formula  space group  system  functional  remark  result
t-Hf0.5Zr0.5O2:Mg (P42/nmc) with 6.25% Mg on the cation sublattice and 3.12% charge-compensating V_O on the O sublattice  -  stress-free, Hf15Zr15Mg2O62 SQS supercell, one configuration  r²SCAN+rVV10  not checked against measurements; the tetragonal cell is distorted, and is tetragonal only on average  VRH bulk modulus 186 GPa; shear modulus (Voigt–Reuss–Hill average) 71 GPa
InGaZnO4 (amorphous, quench rate = 3 K/ps)  -  Zn atom (bonded to 3 O; to 4 O without the defect; 2.89 Å from the defect) at interstitial H (charge -1; as a hydroxyl; nearest metals Zn at 2.3 Å, Zn at 2.6 Å, Zn at 2.6 Å, In at 2.7 Å and Zn at 2.9 Å)  LAK on r²SCAN geometries  such values missed their lab check; a learned potential made the glass; metals trap two of the electrons, and in HSE06 such forms are almost never as stable as charge +1; includes a lasting rearrangement of the glass  ⁶⁷Zn quadrupolar coupling constant C_Q 8.1 MHz
the gas-phase reaction Al(OMe)3 + H2O → Al(OH)(OMe)2 + MeOH  -  -  transition-state theory on r²SCAN-D4//PBE0-D3(BJ)  not checked against measurements; the saddle lies below the separated products; the reactants first form a complex; the barrier from the reactants' complex may be much higher; at the collision or kT/h limit  decadic logarithm of the rate per molecule (s⁻¹) at T = 400 °C with 100 Pa of the co-reactant 6.9
aqueous cleavage of the Ge-Ge bond of GeH3-GeH3 (a cluster model of germanium) by water  -  3 additional explicit water molecules, pure water, direct pathway without an adduct  r²SCAN-D4/SMD//B3LYP-D4  this method missed its lab check; the change with temperature is unreliable; rough, as its top isn't a saddle; ωB97M-V's barriers for Ge and SiGe are far above those from measured etch rates  log10 of the pseudo-first-order Eyring rate constant per bond in s⁻¹ at 80 °C in pure water -12.6; log10 of the pseudo-first-order Eyring rate constant per bond in s⁻¹ at 160 °C in pure water -9.0
aqueous equilibrium [CeF5]²⁻ + H2O ⇌ [CeF5(OH)]³⁻ + H⁺  -  -  LC-ωPBE-D3(BJ)/SMD//B3LYP-D4 with no outer waters and a literature proton hydration energy  the same calculation in ωB97M-V/SMD missed its lab check; the method's mean absolute error on like measurements is 4.1 log units  pKa value at 25 °C 22.2
gaseous TiCl4(PMe3)⁻  -  doublet, anion of: tetrachloro(trimethylphosphine)titanium  ωB97X-D3(BJ)  -  distance between the central Ti atom and a coordinating Cl atom 2.333 Å; distance between the titanium and phosphorus atoms 2.571 Å; smallest Cl–Ti–Cl bond angle 96 °; maximum Cl–Ti–Cl valence angle 122 °; Cl-Ti-P bond angle (min.) 80 °; widest angle at titanium between Ti–Cl and Ti–P bonds 176 °
t-Hf0.5Zr0.5O2:Gd (P42/nmc) with 12.5% Gd on the cation sublattice and 3.12% charge-compensating V_O on the O sublattice  -  epitaxially strained to the (001) plane of the polar phase at +2% biaxial strain, in its own lowest-energy orientation, single Hf14Zr14Gd4O62 SQS  DFT (r2SCAN)  not checked against measurements; the tetragonal cell is distorted, and is tetragonal only on average  min(a_pc, b_pc, c_pc) 5.077 Å; intermediate pseudocubic lattice parameter 5.200 Å; largest pseudocubic lattice parameter 5.391 Å
a-SiOCN containing 11 at.% H (Si40O40N18C10H14 cell)  -  reaction Si-C + H2 → Si-H + H-C of one molecule with one Si-C bond, for cleavage of one typical 1.84 Å bond between the Si under attack (bound to 1 O, 2 N, 1 C) and the departing C (bound to 2 H, 2 Si, at 106°, 113° and 114° to that bond)  transition-state theory on r²SCAN+rVV10  not checked against measurements; the glass is a bond-switching model; other bonds change too; may be several orders of magnitude too high; no tunnelling or back reaction  log10 rate coefficient (s⁻¹, molecule already at the bond, 25 °C) -48.6; log10 of the rate in s⁻¹, normalized per bond, at the equilibrium gas loading for 1 bar and 25 °C -50.4
o-hafnium oxide  Pca21  Si_Hf center, charge +1, spin 1/2, about C1 symmetry, nucleus: Si with 6 O at 1.78 to 1.87 Å, part of the defect, 1.78 Å from the atom with the most spin  r²SCAN on HSE06 geometries  the electron may be partly the host's own; the isotropic part lacks core polarization  isotropic ²⁹Si hyperfine parameter A_iso 29.9 MHz; anisotropic HF interaction constant b for ²⁹Si (defined by A∥ = a + 2b) -0.43 MHz
(2×2)-O/Ru(0001) (0.25 ML, hcp hollow)  -  B atom (bonded to 3 C, and to O of the surface) of intact adsorbed BMe3, 0.99 nm⁻² coverage  r²SCAN ΔSCF on r²SCAN+rVV10 geometries  its lab check passed, but had no case like this  B 1s core-level binding energy relative to E_F (calibrated against one experimental peak) 188.14 eV
(Mg, Ta) co-doped layered hexagonal AlN with 25% Mg and 12.5% Ta on the cation sites, layers held flat  -  in-plane lattice fixed to that of wurtzite (0001) at -2% biaxial strain, one Al30Mg12Ta6N48 special quasirandom structure  DFT (r2SCAN)  the same calculation in HSE06 missed its lab check  calculated energy gap (counting any defect levels) 0.99 eV
Ga2O3 (amorphous)  -  O atom (bonded to 3 Ga; 2.65 Å from the defect) at an O vacancy holding two H (charge +2; as one H on metal and a hydroxyl; the missing O was bonded to 4 Ga; nearest metals Ga at 1.8 Å, Ga at 2.1 Å, Ga at 2.2 Å, Ga at 2.4 Å and Ga at 3.3 Å)  HSE06 on r²SCAN geometries  such values missed their lab check; a learned potential made the glass  nuclear quadrupole coupling constant C_Q of ¹⁷O 5.73 MHz
bare β-Si3N4(0001)  -  S atom (in C2H5S; bonded to C, and to N and Si of the surface) of reacted EtSH (split into C2H5S (on N and Si) and H (on Si)), coverage 0.67 per nm²  PBEsol ΔSCF on r²SCAN+rVV10 geometries  not checked against measurements; the surface is metastable, as it has a lower form; other products may be lower  ΔBE(S 2p3/2) vs. S bonded to H and C in EtSH(g) 1.29 eV
iridium  Fm-3m  tensile loading in the [210] direction, uniaxial stress state  DFT-PBEsol  not checked against measurements; in r2SCAN an instability sets in before the peak  engineering strain corresponding to the ideal tensile strength 10 %
the gas-phase reaction BMe2(OiPr) → BMe2 + OiPr  -  -  a collision-limit estimate on r²SCAN-D4//PBE0-D3(BJ)  not checked against measurements  log10 of the upper-bound first-order rate constant (s⁻¹) in the high-pressure limit at 200 °C -39.6; log10 of the upper-bound first-order rate constant (s⁻¹) in the high-pressure limit at 300 °C -29.2; log10 of the upper-bound first-order rate constant (s⁻¹) in the high-pressure limit at 400 °C -21.9
the gas-phase dissociative electron attachment e⁻ + ZrBr2 → ZrBr + Br⁻  -  -  B2GP-PLYP-D3(BJ)//ωB97X-D3(BJ)  not checked against measurements; a ground state's spin is unsure  0 K thermochemical threshold energy 1.57 eV
Y-substituted rutile TiO2 (8-f.u. supercell, 2 Y_Ti, 1 oxygen vacancy)  -  Imm2 configuration, lowest in energy of those found, (001) film with biaxial strain η = -2%  r²SCAN+rVV10  not checked against measurements  strain energy referenced to the fully relaxed, stress-free cell 22.3 meV per formula unit; mean biaxial stress (negative if compressive) -5.3 GPa
an adlayer of atomic O on Co(0001)  -  0.85 nm² cell  r²SCAN+rVV10//rev-vdW-DF2  not checked against measurements; its magnetic state may differ from rev-vdW-DF2's  mean reaction energy per adsorbate for forming the adlayer from O2(g), at 4.7 nm⁻² -2.85 eV; mean reaction energy per adsorbate for forming the adlayer from O2(g), at 7.1 nm⁻² -2.71 eV; mean reaction energy per adsorbate for forming the adlayer from O2(g), at 9.4 nm⁻² -2.41 eV; mean reaction energy per adsorbate for forming the adlayer from O2(g), at 11.8 nm⁻² -2.23 eV; mean reaction energy per adsorbate for forming the adlayer from O2(g), at 14.1 nm⁻² -2.07 eV; mean reaction energy per adsorbate for forming the adlayer from O2(g), at 15.3 nm⁻² -2.00 eV
hydroxylated m-ZrO2(-111) slab carrying 4.5 bridging OH per nm²  -  reaction O-H* + MoO2Cl2 → O-MoO2Cl* + HCl at a full inhibitor layer of trimethoxy(propyl)silane (bound by Si(nPr)(OMe)3 + H* → SiC5H13O2* + CH4O; 2.3 per nm²), less one molecule per cell,, 1.33 nm² supercell  r²SCAN+rVV10  an unconfirmed saddle  reacting H···Cl separation at the transition state 1.87 Å; reacting Mo···O separation at the transition state 1.92 Å; reacting O···H separation at the transition state 1.02 Å; reacting Mo···Cl separation at the transition state 3.15 Å
the aqueous cleavage of the Si-O bond of Si(NHSiH3)(OSiH3)(OH)-OSiH3 (a cluster model of silicon oxynitride) by H3PO4  -  3 further explicit waters, etchant at 1 mol/L, associative path  ωB97M-V/C-PCM//B3LYP-D4  this method missed its lab check; in ωB97M-V/SMD it lies below a neighboring minimum, so is no barrier from that side  ΔG(TS2, 2 H transfers) vs. separated reactants at 25 °C 59.9 kJ/mol
rhodium adatom on the (210) face of fcc rhodium  -  ideal truncation of the bulk crystal  RPBE  the same calculation in r2SCAN missed its lab check; this ideal face wouldn't be stable in equilibrium  migration energy E_m for motion along [001] 1.25 eV; migration energy perpendicular to [001] 1.25 eV
amorphous phase of HfSiO4  -  reaction Si-O + H2O → Si-OH + H-O of one molecule with one Si-O bond, site selected for a low-lying product state, Si–O distance 1.68 Å, first shell of 4 O for the attacked Si and 2 Si for the leaving O, Si–O–Si = 130°  rev-vdW-DF2 on r²SCAN+rVV10 geometries  not checked against measurements; a learned potential made the glass; other bonds change too; the search is unsure in glasses with a metal  encounter complex energy relative to the infinitely separated molecule and glass -1.07 eV
TaF3 + Cl⁺ + 2e⁻ channel in the electron ionization of gas-phase TaF3Cl  -  -  PBE0-D3(BJ)//ωB97X-D3(BJ)  not checked against measurements  0 K thermochemical threshold energy 17.22 eV
amorphous In-Ga-Zn-O (In:Ga:Zn = 5:1:3)  -  O atom (bonded to 3 In and 1 Zn; 2.66 Å from the defect) at interstitial H (charge -1; as H on metal; nearest metals Zn at 1.7 Å, In at 1.7 Å, Zn at 2.5 Å, In at 3.1 Å and In at 3.3 Å)  HSE06 on r²SCAN geometries  such values missed their lab check; a learned potential made the glass; usually not the lowest form at this charge  nuclear quadrupole coupling constant C_Q of ¹⁷O -1.31 MHz